Computed values

The reaction Hf(NMe2)4 → Hf(NMe2)3* + NMe2* (Hf(NMe2)4 = tetrakis(dimethylamido)hafnium) at a full inhibitor layer of 1,3-diisopropylimidazol-2-ylidene (bound by IiPr → C9H15N2* + ½ H2; 1.9 per nm²) on clean ruthenium (0001) surface (in-plane cell area 1.57 nm², pressure of the gas 10 Pa) was studied in transition-state theory on r2SCAN+rVV10 (remark: not checked against measurements; from a constrained structure, not a true saddle; with estimated vibrations), where its log₁₀ of the Arrhenius prefactor for the surface reaction starting from the adsorbed state, in s⁻¹, at 250 °C equals 8.6 and its log10 k_fwd (k_fwd in s⁻¹, adsorbed reactant) at 250 °C equals -35.1.

Within r2SCAN+rVV10, trimethylgallium adsorbed on a full inhibitor layer of butanethiol (bound by BuSH → C4H9S* + ½ H2; 5.6 per nm²) on clean TiN(100) (lateral cell area: 1.78 nm²) (remark: not checked against measurements; its electronic state is in doubt; the reference layer relaxed to a lower form) is found to have an adsorption energy for molecular (undissociated) adsorption, negative if favorable of -0.38 eV.

The reaction Hf(MeCp)2Me2 → HfC12H13* + H* + CH3* + CH3* (in which further bonds part too; Hf(MeCp)2Me2 = dimethylbis(methylcyclopentadienyl)hafnium) on clean molybdenum (110) surface (lateral cell area: 1.12 nm²) was studied in optB88-vdW//r2SCAN+rVV10 (remark: r2SCAN+rVV10 missed its lab check on barriers; a higher saddle may lie on the way; crowded by its periodic images; other bonds change too), where its E_TS relative to the separated reactants equals -1.86 eV and its highest barrier measured from an on-path minimum equals 0.29 eV.

Within transition-state theory on HSE06-D3(BJ)//r2SCAN+rVV10, the reaction C4H9S* → C4H8 + S* + H* at a full inhibitor layer of butanethiol (bound by BuSH + OH* → C4H9S* + H2O; 3.8 per nm²) on OH-terminated monoclinic HfO2(-111) (2.3 terminal and 2.3 bridging OH nm⁻²) (lateral cell area: 1.31 nm²) (remark: r2SCAN+rVV10 missed its lab check on layers' densities and losses; the loss may only thin the layer; with estimated vibrations) is found to have a base-10 logarithm of the per-site net rate in s⁻¹ at 150 °C, assuming no competing reactions of -20.8, a base-10 logarithm of the per-site net rate in s⁻¹ at 250 °C, assuming no competing reactions of -14.3, a base-10 logarithm of the per-site net rate in s⁻¹ at 350 °C, assuming no competing reactions of -9.9 and a base-10 logarithm of the per-site net rate in s⁻¹ at 450 °C, assuming no competing reactions of -6.7.

The reaction O-H* + MoF6 → O-MoF5* + HF at a full inhibitor layer of acetic acid (bound by AcOH + OH* → C2H3O2* + H2O; 5.4 per nm²) on OH-terminated amorphous Al2O3 (7.2 OH nm⁻²) (in-plane cell area 1.11 nm², pressure of the gas 10 Pa) was studied in transition-state theory on rev-vdW-DF2//r2SCAN+rVV10 (remark: not checked against measurements; from a constrained structure, not a true saddle; its electronic state is in doubt; one patch of a glass that a learned potential made; the constraint may raise the top; the inhibitors move aside, over an unknown barrier; the reference layer relaxed to a lower form; the slab has a lower form; the true top may be higher; with estimated vibrations), where its log10 of the reaction probability per impingement at T = 400 °C equals -24.8.

Within transition-state theory on r2SCAN+rVV10, the reaction MoO2(acac)2 → C10H13MoO6* + H* (by C-H scission; MoO2(acac)2 = bis(acetylacetonato)dioxomolybdenum) at a full inhibitor layer of acetic acid (bound by AcOH → C2H3O2* + ½ H2; 7.4 per nm²), less one molecule per cell, on bare W(110) (1.48 nm² cell, gas at 10 Pa) (remark: not checked against measurements; a product has no bond to the surface, and might desorb; assumes that the H is carried off; with estimated vibrations) is found to have a base-10 logarithm of the per-site net rate in s⁻¹ at 150 °C, assuming no competing reactions of -13.0, a base-10 logarithm of the per-site net rate in s⁻¹ at 250 °C, assuming no competing reactions of -11.7 and a base-10 logarithm of the per-site net rate in s⁻¹ at 350 °C, assuming no competing reactions of -10.7.

Within HSE06-D3(BJ)//r2SCAN+rVV10, HfCl4 adsorbed on a full inhibitor layer of butylphosphonic acid (bound by BuPO3H2 → PC4H10O3* + H*; 2.8 per nm²) on w-CoO(0001) with a bridging OH density of 5.7 × 10¹⁴ cm⁻² (Co native oxide model) (lateral cell area: 1.40 nm²) (remark: not checked against measurements; it binds more strongly between the inhibitors) is found to have an adsorption energy for molecular (undissociated) adsorption, negative if favorable of -1.59 eV.

The reaction MoCl5 → MoCl4* + Cl* at a full inhibitor layer of butanethiol (bound by BuSH → C4H9S* + ½ H2; 7.0 per nm²) on clean rhodium (111) surface (lateral cell area: 0.99 nm²) was studied in r2SCAN+rVV10 (remark: not checked against measurements; a structure isn't fully relaxed; a surface atom is drawn up, over an unknown barrier; from a constrained structure, not a true saddle; r2SCAN+rVV10's magnetism here may be an artefact; the adsorbed precursor is ionized, so this holds only at about one per cell), where its E_TS − E_IS, with the adsorbed state as initial state (IS) equals 4.56 eV.

The reaction O-H* + HfCl4 → O-HfCl3* + HCl at a full inhibitor layer of phenylphosphonic acid (bound by PhPO3H2 + OH* → PC6H6O3* + H2O; 3.4 per nm²), less one molecule per cell, on OH-terminated amorphous SiO2 (4.1 OH nm⁻²) (lateral cell area: 1.45 nm²) was studied in rev-vdW-DF2//r2SCAN+rVV10 (remark: not checked against measurements; one patch of a glass that a learned potential made; the slab has a lower form), where its E_TS relative to the separated reactants equals -0.01 eV, its E_TS − E_IS, with the adsorbed state as initial state (IS) equals 1.64 eV, its change in transition-state energy due to the inhibitor (inhibited − uninhibited, most favorable site on each) equals 0.45 eV, its ΔE_r for forming the adsorbed products from the non-interacting reactants equals -0.08 eV and its reaction energy from the separated reactants to the separated products equals -0.40 eV.

The reaction Hf(MeCp)2Me2 → Hf(MeCp)Me2* + MeCp* (Hf(MeCp)2Me2 = dimethylbis(methylcyclopentadienyl)hafnium) on clean cobalt (0001) surface (in-plane cell area 1.47 nm², pressure of the gas 10 Pa) was studied in transition-state theory on rev-vdW-DF2//r2SCAN+rVV10 (remark: this method missed its lab check on sticking probabilities; from a constrained structure, not a true saddle; with estimated vibrations), where its log10 k_fwd (k_fwd in s⁻¹, adsorbed reactant) at 250 °C equals 2.8.

The reaction Ru(C6H6)(chd) → C12H13Ru* + H* (by C-H scission; Ru(C6H6)(chd) = (benzene)(1,3-cyclohexadiene)ruthenium) at a full inhibitor layer of aniline (bound by aniline → C6H6N* + ½ H2; 5.4 per nm²) on clean copper (111) surface (in-plane cell area 1.48 nm², pressure of the gas 10 Pa) was studied in transition-state theory on optB88-vdW//r2SCAN+rVV10 (remark: not checked against measurements; a surface atom is drawn up, over an unknown barrier; from a constrained structure, not a true saddle; the final products' energy is unknown; with estimated vibrations), where its base-10 logarithm of the per-site net rate in s⁻¹ at 150 °C, assuming no competing reactions equals -29.4, its base-10 logarithm of the per-site net rate in s⁻¹ at 250 °C, assuming no competing reactions equals -23.9 and its base-10 logarithm of the per-site net rate in s⁻¹ at 350 °C, assuming no competing reactions equals -20.1.

Within transition-state theory on ωB97M-V//r2SCAN+rVV10, MoO2Cl2 adsorbed on a full inhibitor layer of octylphosphonic acid (bound by OctPO3H2 + NH2* → PC8H18O3* + NH3; 4.3 per nm²), less one molecule per cell, on a-Si3N4 with 4.3 NH2/nm² and 4.3 NH/nm² (lateral cell area: 1.16 nm²) (remark: not checked against measurements; one patch of a glass that a learned potential made; the reference layer relaxed to a lower form; the slab has a lower form; with estimated vibrations) is found to have a lg(k_des/s⁻¹), molecular desorption, T = 250 °C of 12.1 and a lg(k_des/s⁻¹), molecular desorption, T = 400 °C of 13.1.

The reaction Mo(NMe2)3* + H2 → MoH(NMe2)2* + HNMe2 on Si(100)-(2×1), with one H on each dimer atom, carrying the product of Si-H* + Mo(NMe2)4 → Si-Mo(NMe2)3* + HNMe2 (lateral cell area: 1.18 nm²) was studied in r2SCAN+rVV10 (remark: not checked against measurements; a lower path may exist; the precursor's own reaction is doubtful), where its E_TS − E_IS, with the adsorbed state as initial state (IS) equals 1.13 eV and its E_TS relative to the separated reactants equals 0.84 eV.

Bis(cyclopentadienyl)ruthenium adsorbed on Si0.5Ge0.5(100)-(2×1), with one H on each dimer atom (1.22 nm² cell) was studied in ωB97M-V//r2SCAN+rVV10 (remark: not checked against measurements; one random arrangement of the alloy), where its adsorption energy for molecular (undissociated) adsorption, negative if favorable equals -0.68 eV.

The reaction Ru(CO)3(dmbd·H)* + H2 → RuH(CO)3(dmbd·H)* + H* (with that H on an atom that held the fragment) on amorphous WO3 with 4.1 OH per nm² (a model of tungsten's native oxide), carrying the product of O-H* + Ru(dmbd)(CO)3 → O-Ru(CO)3(dmbd·H)* (in-plane cell area 1.46 nm², pressure of the gas 10 Pa) was studied in transition-state theory on optB88-vdW//r2SCAN+rVV10 (remark: not checked against measurements; an unconfirmed saddle; one patch of a glass that a learned potential made; with estimated vibrations), where its log10 k_fwd (k_fwd in s⁻¹, adsorbed reactant) at 250 °C equals 0.0.

Within transition-state theory on rev-vdW-DF2//r2SCAN+rVV10, aniline adsorbed on CoSi2(111) terminating in a Si-Co-Si sandwich layer, without adsorbates (in-plane cell area 1.10 nm², pressure of the gas 10 Pa) (remark: not checked against measurements) is found to have a common logarithm of the fraction of sites occupied by the intact molecule at equilibrium at 250 °C, disregarding reactions of -4.7.